First-principles data

Formula  Space group  measured  Functional  Result
Mn2Rh4Ir3  C2/m  -  DFT (r2SCAN)  maximum spin moment within an atomic sphere 3.63 μB
NaMnInBr4  P21/m  -  r²SCAN+U+rVV10  maximum spin moment within an atomic sphere 4.39 μB
La2ScSn2  Immm  -  DFT (r2SCAN)  maximum spin moment within an atomic sphere 0.35 μB
GdPdSb2  P4/nmm  -  DFT (r2SCAN)  maximum spin moment within an atomic sphere 7.12 μB
V2Cr4Al3C3  C2/c  -  DFT (r2SCAN)  maximum spin moment within an atomic sphere 1.28 μB; ΔE (lowest non-altermagnetic order minus lowest altermagnetic order) -41 meV per magnetic atom
Na2CuP2O7  C2/c  -  r²SCAN+U  maximum spin moment within an atomic sphere 0.73 μB; avg. spin splitting (VBM − 1 eV to VBM) 0.024 eV; average spin splitting within 1 eV above the conduction band minimum 0.008 eV; ΔE (lowest non-altermagnetic order minus lowest altermagnetic order) 0.0 meV per magnetic atom
Cs2TlUI8  P-1  -  r²SCAN+U  maximum spin moment within an atomic sphere 1.65 μB
SrFeGe  P4/nmm  -  r²SCAN+rVV10  maximum spin moment within an atomic sphere 2.92 μB
C16H14MnN8  P21/c  -  r²SCAN+rVV10  maximum spin moment within an atomic sphere 4.18 μB; ΔE (lowest non-altermagnetic order minus lowest altermagnetic order) -1.9 meV per magnetic atom
Fe2HfSb  P63/mmc  -  DFT (r2SCAN)  maximum spin moment within an atomic sphere 2.18 μB; ΔE (lowest non-altermagnetic order minus lowest altermagnetic order) -228 meV per magnetic atom
ScTi5Pd6  Immm  -  DFT (r2SCAN)  maximum spin moment within an atomic sphere 0.77 μB
Ca2FeCrO5  Pnma  -  r²SCAN+U  maximum spin moment within an atomic sphere 3.69 μB; avg. spin splitting (VBM − 1 eV to VBM) 0.005 eV; average spin splitting within 1 eV above the conduction band minimum 0.003 eV; ΔE (lowest non-altermagnetic order minus lowest altermagnetic order) 6.3 meV per magnetic atom
CuSO4  Pban  CuSO4 (Pnma): ordered moment = 0.83 μB (for Cu, 4.2 K)  r²SCAN+U+rVV10  maximum spin moment within an atomic sphere 0.72 μB
La6Zr8F47  C2  -  DFT (r2SCAN)  maximum spin moment within an atomic sphere 0.24 μB; avg. spin splitting (VBM − 1 eV to VBM) 0.001 eV; average spin splitting within 1 eV above the conduction band minimum 0.003 eV; maximal spin polarization P of the charge current 65 %; ΔE (lowest non-altermagnetic order minus lowest altermagnetic order) -0.4 meV per magnetic atom
Mn4Pd15Bi  P4/mmm  -  DFT (r2SCAN)  maximum spin moment within an atomic sphere 4.20 μB
MgCrPd6  P4/mmm  -  DFT (r2SCAN)  maximum spin moment within an atomic sphere 3.36 μB
CrNbN  P4/nmm  -  DFT (r2SCAN)  maximum spin moment within an atomic sphere 1.33 μB
Mg14VZn  P-6m2  -  DFT (r2SCAN)  maximum spin moment within an atomic sphere 3.07 μB
K4ScPa3Te8  R-3m  -  r²SCAN+rVV10  maximum spin moment within an atomic sphere 1.45 μB
Ti3RuO8  Immm  -  DFT (r2SCAN)  maximum spin moment within an atomic sphere 1.08 μB
GdPSe2S2  P-1  -  r²SCAN+rVV10  maximum spin moment within an atomic sphere 6.99 μB
FeCoZn2  P4mm  -  DFT (r2SCAN)  maximum spin moment within an atomic sphere 2.91 μB
VZn13  C2/m  -  DFT (r2SCAN)  maximum spin moment within an atomic sphere 1.32 μB
V2NiPd  P4/mmm  -  DFT (r2SCAN)  maximum spin moment within an atomic sphere 0.97 μB